Calculated properties

crystal; case; method; remark; result
bare GaAs(110); "etch step *GaCl + Cl2(g) → *GaCl-Cl + Cl (on 1 As), where Cl is shared with Ga (Cl2 splitting its Cl-Cl bond; once the site has reacted with 1 Cl2), 1.35 nm² cell"; rev-vdW-DF2//r²SCAN+rVV10; "not checked against measurements; a barrierless path may exist; a higher saddle may lie on the way; a lower path may exist; the molecule first splits at other atoms; the saddle covers only a later part of the step; the saddle covers only part of the step"; back-reaction barrier 0.25 eV
Ge(100)-(2×1), with one F on each dimer atom; "etch step (*Ge)GeF3 + HCl(g) → *GeH + GeClF3(g) (HCl breaking the last Ge-Ge back bond; once the site has reacted with 2 F2), 1.28 nm² cell"; rev-vdW-DF2//r²SCAN+rVV10; "r2SCAN+rVV10 missed its lab check on barriers; may include the relief of strain in an etched pit; other bonds change too"; reverse activation energy relative to the adsorbed products 0.58 eV
GaN(0001) with F at three quarters of a monolayer relative to the top Ga layer; etch step *GaF + *N + HF(g) + H2O(g) → *GaF-F + *N-H + H2O(g), where F is shared with Ga (HF splitting its H-F bond over GaF and N, with H2O as the proton's relay), one N at the site coordinated before the step to Ga at 1.95, 1.97, 1.98 and 1.99 Å, 1.05 nm² simulation cell; HSE06-D3(BJ)//r²SCAN+rVV10; "not checked against measurements; a barrierless path may exist; a higher saddle may lie on the way; a lower path may exist; other bonds change too; the barrier may be largely the molecule's release from another site; the polar slab has an unscreened field; the product isn't quite the equation's; the saddle covers only a later part of the step; the saddle covers only part of the step"; reverse activation energy from the adsorbed products 1.31 eV
hydroxylated ZrO2(-111) (monoclinic) bearing 2.3 terminal OH/nm², 2.3 bridging OH/nm² and 2.3 H2O/nm²; etch step *Zr + *OH + HF(g) + HF(g) → *Zr-F + HF(g) + H2O(g) (HF turning OH into H2O, with a second HF as the proton's relay), simulation box with 1.33 nm² in-plane area; rev-vdW-DF2//r²SCAN+rVV10; "not checked against measurements; a higher saddle may lie on the way; a lower path may exist; the product is barely a minimum; the saddle covers only a later part of the step; the saddle covers only part of the step"; reverse activation energy relative to the adsorbed products 0.03 eV
unsaturated bond on a Ga atom bonded to three As atoms, close to the interface of Al2O3 on In0.5Ga0.5As(110); 1.2 Å into the In0.5Ga0.5As from interface 1, the upper (110) face of In0.5Ga0.5As against Al2O3, total charge 0, reaction: Ga-H + H2O → Ga-OH + H2; RPBE; "one path at one site in one model; the products have a lower arrangement; not checked against measurements"; "back-reaction barrier, Eb,rev 0.80 eV; reaction energy (negative = exothermic) -0.03 eV"
a Si dangling bond (backed by two Ge and one O) near the interface of HfO2/SiO2 on Si0.75Ge0.25(001) strained to Si; 0.4 Å into the Si0.75Ge0.25 from interface 4, the lower (001) face of Si0.75Ge0.25 against SiO2, total charge 0, reaction: Si• + HF → Si-F + H; HSE; "one path at one site in one model; the released atom ends up bonded, not free; an end point may not be fully relaxed; more than one step, with one saddle converged; not checked against measurements"; back-reaction barrier, Eb,rev 2.65 eV
a Ge dangling bond (backed by three Ge) near the interface of HfO2 on Ge(001); 0.7 Å into the Ge from interface 2, the lower (001) face of Ge against HfO2, total charge 0, reaction: Ge-H + HF → Ge-F + H2; RPBE; "one path at one site in one model; an end point may not be fully relaxed; more than one step, with one saddle converged; HSE06 and r2SCAN have different tops; not checked against measurements"; back-reaction barrier, Eb,rev 1.26 eV
bare bixbyite In2O3(111); ligand transfer O* + NbF5 → O-NbF4* + F*, which hands F to a top In atom (originally bonded to 5 O), 1.78 nm² cell; ωB97M-V//r²SCAN+rVV10; "not checked against measurements; a higher saddle may lie on the way; includes a rearrangement of the surface"; transition-state energy relative to the final state, ETS − EFS 0.66 eV
m-HfO2(-111), clean surface; "etch step *OH + *OH → *O + H2O(g) (H2O forming from OH and a neighbouring OH; once the site has reacted with 2 HF), periodic surface cell, 1.31 nm² in area"; rev-vdW-DF2//r²SCAN+rVV10; "not checked against measurements; a higher saddle may lie on the way; the initial surface may have a lower form; the reference surface relaxed to a lower form; the saddle covers only a later part of the step; the saddle covers only part of the step"; reverse activation energy from the adsorbed products 0.52 eV
germanium dangling bond back-bonded to three germanium atoms near the interface of GeO2 with Ge(111); 1.0 Å into the Ge from interface 1, total charge 0, reaction: Ge• + H2 → Ge-H + H; HSE; "one path at one site in one model; the released atom ends up bonded, not free; may include a change elsewhere in the stack; not checked against measurements"; back-reaction barrier, Eb,rev 0.96 eV
near-interface Ga dangling bond with three N back-bonds at SiO2 on both polar faces of Al0.25Ga0.75N; 0.6 Å into the Al0.25Ga0.75N from interface 1, the metal face, (0001), of Al0.25Ga0.75N against SiO2, total charge 0, reaction: among the atoms of Ga-Cl + H2O, a step that breaks Al-Cl and forms Al-O; r²SCAN+rVV10; "one path at one site in one model; a more direct path may be much lower; may include a change elsewhere in the stack; not checked against measurements"; back-reaction barrier, Eb,rev 1.87 eV
clean (110)-oriented GaAs surface; reaction Al (adatom) + Ga (top layer) → Al (top layer) + Ga (adatom) (an adatom's exchange into the top layer), slab model with a 1.35 nm² lateral cell; RPBE//r²SCAN+rVV10; not checked against measurements; backward barrier, largest climb from a minimum to a saddle 1.46 eV